Computed values

1. CuGaSnS4 (I-4), (001) surface, ending in half a plane of Ga over 2 S, from the bulk band edges: DFT-r2SCAN electron affinity 5.13 eV
2. layered perovskite Sr<sub>2</sub>TiO<sub>4</sub>, Li<sub>Sr</sub> defect: r2SCAN with HSE06 band edges ε(0/−) − E<sub>v</sub> 0.76 eV, E<sub>c</sub> − ε(0/−) 2.76 eV
3. NaGaO2 (Pna21), Ga vacancy, in the growth that favours it most: r2SCAN with HSE06 band edges (remark: further charges may be stable) E<sub>form</sub> at the VBM (q = -3) 15.19 eV
4. CaSe2O5 (Pbca): r2SCAN with HSE06 band edges p-type Fermi-level pinning energy relative to the valence band maximum 0.82 eV
5. (001) CuMgZnF<sub>6</sub> surface (No. 102), top layer ZnF<sub>2</sub>, then MgF<sub>2</sub> and, on the other side, top layer CuF<sub>2</sub>, then MgF<sub>2</sub>: DFT-r2SCAN averaged surface energy E<sub>surf</sub> 0.76 J/m², unoccupied surface-state depth (E<sub>c</sub> − E<sub>ss</sub>) 0.52 eV, average isotropic surface stress (positive = tensile) 0.2 N/m
6. (103) V<sub>3</sub>Mn<sub>2</sub>Ru surface (No. 123), top layer V<sub>3</sub>Mn<sub>2</sub>Ru, then V<sub>3</sub>Mn<sub>2</sub>Ru: DFT-r2SCAN surface energy 2.37 J/m²
7. 3R-MoTe2 (R3m), interstitial Mo: DD-RSH-CAM (remark: further charges may be stable) ε(2+/+) − E<sub>v</sub> 0.28 eV, E<sub>c</sub> − ε(2+/+) 0.90 eV
8. quartz-type GaPO<sub>4</sub>, F<sub>O</sub> defect, 6c site (0.13, 0.73, 0.8): DD-RSH-CAM ε(+/−) − E<sub>v</sub> 6.74 eV, E<sub>c</sub> − ε(+/−) 2.79 eV
9. (100) BiMnGaO<sub>5</sub> surface (No. 55), top layer BiO<sub>2</sub>, then GaO<sub>2</sub>, from the bulk band edges: DFT-HSE06 electron affinity 4.00 eV
10. monoclinic ZrO<sub>2</sub>, vacancy-assisted diffusion of substitutional Sn on Zr sites, charge state -4: RPA+ on r2SCAN's orbitals (remark: this method missed its lab check) activation energy for migration along [0 0 1] 2.34 eV
11. PbAlO(BO<sub>3</sub>) (No. 62), (001) slab, top layer O, then Pb, B, 2 O, O and 2 Al, from the bulk band edges: DFT-HSE06 valence band maximum below the vacuum level 7.68 eV
12. diamond-cubic Ge, Mn<sub>i</sub> migration, charge state +2, unpaired electrons: 5: RPA+ on HSE06's orbitals (remark: The program warned of gap_may_close) 3D migration barrier 0.59 eV
13. chalcopyrite CuBS<sub>2</sub>, Cl<sub>S</sub> defect: r2SCAN with HSE06 band edges N<sub>unpaired</sub> (q = +1) 0.00, N<sub>unpaired</sub> (q = 0) 1, N<sub>unpaired</sub> (q = -1) 0.00
14. (100) C<sub>4</sub>H<sub>6</sub>ClCuN<sub>10</sub> surface (No. 13), top layer H, then N, from the bulk band edges: DFT-HSE06 valence band maximum below the vacuum level 5.90 eV
15. (11-20) Sr<sub>3</sub>EuRhO<sub>6</sub> surface (No. 167), top layer 2 Sr, then 2 O: DFT-r2SCAN Sr surface-atom displacement along the outward normal, referenced to the slab center -0.22 Å
16. Sr6CaHf(BO3)6 (R-3), Al on Hf's site: r2SCAN with HSE06 band edges (remark: further charges may be stable) N<sub>unpaired</sub> (q = 0) 1, N<sub>unpaired</sub> (q = -1) 0.00
17. ordered Hg<sub>0.5</sub>Zn<sub>0.5</sub>S (No. 31), V<sub>S</sub> defect, 2a (0, 0.11, 0.61): DD-RSH-CAM ε(2+/0) − E<sub>v</sub> 0.83 eV, E<sub>c</sub> − ε(2+/0) 1.06 eV
18. (010) Sr<sub>2</sub>Cu<sub>2</sub>ZrS<sub>5</sub> surface (No. 12), top layer Sr<sub>2</sub>Cu<sub>2</sub>ZrS<sub>5</sub>, then Sr<sub>2</sub>Cu<sub>2</sub>ZrS<sub>5</sub>, from the bulk band edges: DFT-r2SCAN valence band maximum below the vacuum level 4.16 eV
19. α-TeO2 (P41212), interstitial H: r2SCAN with HSE06 band edges (remark: further charges may be stable) ε(+/−) − E<sub>v</sub> 3.04 eV, E<sub>c</sub> − ε(+/−) 1.12 eV
20. Sr2CuAg (R3m): r2SCAN+rVV10 E<sub>exfol</sub> 44.4 meV Å⁻², exfoliation energy 192 meV per atom, monolayer density of states at the Fermi level 0.67 per eV per atom, monolayer work function 2.97 eV, monolayer thickness between outermost atomic centers 3.94 Å
21. Mg3HgSe4 (Pmn21), Li on Mg's site, site 4b at 0.25 0.33 0.5, in the growth that favours it most: r2SCAN+rVV10 with HSE06 band edges (remark: further charges may be stable) E<sub>form</sub> at the VBM (q = +1) 1.15 eV, E<sub>form</sub> at the VBM (q = 0) 1.06 eV, E<sub>form</sub> at the VBM (q = -1) 1.65 eV
22. B3 BeS, V<sub>S</sub><sup>0</sup> defect, S-rich conditions: DFT-r2SCAN E<sub>f</sub> 5.39 eV
23. (101) EuAu<sub>2</sub>Si<sub>2</sub> surface (No. 139), top layer a half-occupied layer of Eu, then Au: DFT-r2SCAN magnetic moment within the atomic spheres of the uppermost Eu atoms 6.85 Bohr magnetons
24. Ca2LaNbO6 (Pc), Li on Ca's site, site 2a at 0.23 0.25 0.75: DFT-HSE06 ε(3+/2+) − E<sub>v</sub> 0.72 eV, E<sub>c</sub> − ε(3+/2+) 4.38 eV, ε(2+/+) − E<sub>v</sub> 1.01 eV, E<sub>c</sub> − ε(2+/+) 4.09 eV, ε(+/−) − E<sub>v</sub> 1.20 eV, E<sub>c</sub> − ε(+/−) 3.90 eV
25. bixbyite In<sub>2</sub>O<sub>3</sub>, C<sub>O</sub>–Mo<sub>In</sub> center: DFT-r2SCAN (remark: a level of C_O–Mo_In may be missing; at or just beyond a band edge in HSE06) ε(+/0) − E<sub>v</sub> 2.27 eV
26. Hf9Mo4Si (P63/mmc), (0001) surface, ending in half a plane of Mo over 3 Hf: DFT-r2SCAN direction-averaged surface stress (tensile positive) 1.9 N/m
27. LiGaSi<sub>2</sub>O<sub>6</sub> clinopyroxene (No. 15), H<sub>i</sub> defect, at the chemical potential limit most favorable to the defect: r2SCAN with HSE06 band edges (remark: The perfect crystal gains by a distortion that a defect or a carrier set off in another calculation, so it is probably unstable at 0 K, and these numbers are for the undistorted form) E<sub>form</sub> at the VBM (q = +1) -2.37 eV, E<sub>form</sub> at the VBM (q = -1) 7.30 eV
28. (010) BaMnFeF<sub>7</sub> surface (No. 14), top layer F, then F and Mn, from the bulk band edges: r2SCAN+U electron affinity 5.13 eV
29. gamma-orthorhombic B, Al<sub>B</sub> defect, 4g position, fractional coordinates 0.33, 0.98, 0, growth environment where the defect forms most readily: r2SCAN with HSE06 band edges formation energy with the Fermi level at midgap 2.19 eV
30. 2H-BaNiO3, Cl_{O}: r2SCAN with HSE06 band edges (remark: further charges may be stable) zero-phonon line for hole capture in charge state 0 1.97 eV, Franck–Condon shift for hole capture at charge 0 0.61 eV, average phonon energy for hole capture in charge state 0 55 meV, HR factor S, lower limit (h⁺ capture, charge state 0) 10.9, classical energy barrier for hole capture by multiphonon emission at charge 0 0.76 eV, emission peak energy for radiative hole capture in charge state 0 1.36 eV
31. K<sub>2</sub>TiO<sub>3</sub> (No. 63), V<sub>O</sub> defect, 8e site (0.37, 0, 0): DD-RSH-CAM (remark: further charges may be stable) ε(2+/+) − E<sub>v</sub> 4.36 eV, E<sub>c</sub> − ε(2+/+) 3.09 eV, ε(+/0) − E<sub>v</sub> 5.09 eV, E<sub>c</sub> − ε(+/0) 2.37 eV
32. CaY<sub>2</sub>S<sub>4</sub> (No. 62), Ca<sub>i</sub> defect, at the chemical potential limit most favorable to the defect: r2SCAN with HSE06 band edges (remark: further charges may be stable) formation energy with the Fermi level at midgap 1.26 eV